We ran r2SCAN+rVV10 on the band of the antisymmetric deformation of SiH3 bonded to Si (mixed with the scissor of SiH2 bonded to C and Si; 2 modes per cell) at the reacting site after the step Si2H6(g) → Si2H5* + H* (at the two atoms of one dimer (bare Si and bare C)) on adsorbate-free Si(001)-(2x1) (slab model with a cell area of 2.4 nm²) (remark: the product may have lower forms) and found that its relative contribution of the named vibration to the band is 76 %.